compound	symmetry	theory	result
Tl2Sn2S5	C2/c	r2SCAN+rVV10	mean Tl Bader volume 29.4 Å3; mean Sn Bader volume 16.4 Å3; mean S Bader volume 28.4 Å3
RbP	#62	r2SCAN+rVV10	3p-projected local density of states at the Fermi level per eV per phosphorus atom 0.44